Simulation summary

[r2SCAN] MnCuZn₆ (space group P4/mmm, tetragonal), -2% biaxial strain in the (001) plane: DOS near E_F (about ±0.2 eV) = 0.292 states/eV per atom, spin polarisation in the vicinity of the Fermi level = -29.46 %, maximum local spin moment = 3.682 μ_B, energy relative to the unstrained structure = 0.221 meV atom⁻¹, mean in-plane stress (negative in compression) = 0.411 GPa
[HSE06] AgAlTe₂ (silver aluminum telluride) (space group R3̄m, rhombohedral): DOS near E_F (about ±0.2 eV) = 0.224 states/eV per atom, ⟨v_F⟩ = 5.240 10⁵ m/s
[r2SCAN+SOC] Si₂CGe (space group P3m1, trigonal), +2.4% biaxial strain in the (0001) plane: DOS near E_F (about ±0.2 eV) = 0.148 states/eV per atom, energy relative to the unstrained structure = 12.50 meV atom⁻¹, mean in-plane stress (negative in compression) = 5.405 GPa
[r2SCAN+SOC] CrMo3Ru2 (space group R-3m), -1.2% biaxial strain in the (11-20) plane: DOS near E_F (about ±0.2 eV) = 0.625 states/eV per atom, energy relative to the unstrained structure = 6.220 meV atom⁻¹, mean in-plane stress (negative in compression) = -5.705 GPa
[revTPSS] HfSb₂ (hafnium diantimonide) (space group P4/nmm, tetragonal): DOS near E_F (about ±0.2 eV) = 0.373 states/eV per atom
[LDA] Ra₂LaMoO₆ (space group Fm3̄m, cubic), -1.5% biaxial strain in the (001) plane: DOS near E_F (about ±0.2 eV) = 0.376 states/eV per atom
[HISS] Rh₂ZnAl (space group Fm3̄m, cubic): DOS near E_F (about ±0.2 eV) = 0.199 states/eV per atom, ⟨v_F⟩ = 10.98 10⁵ m/s
[r2SCAN] SnTiGe₂Te₂ (space group P4mm, tetragonal), +2.4% uniaxial strain along [001]: DOS near E_F (about ±0.2 eV) = 0.480 states/eV per atom